DFT results

PBEsol ΔSCF on r2SCAN+rVV10 geometries gives an N atom (in C4H12NSi; bonded to 2 C and Si; accepting an H bond from O) of the adsorbed product of the step O-H* + SiH2(NEt2)2 → O-SiH2(NEt2)* + HNEt2 on amorphous SiO2 surface at a coverage of 4.1 OH per nm² (coverage = 0.69/nm2) (remark: not checked against measurements; one small patch, and a learned potential made the glass; the surface is metastable, as it has a lower form; the product may have lower forms) a core-level N 1s binding-energy shift (relative to N bonded to 2 C and Si in gaseous SiH2(NEt2)2) of 0.80 eV.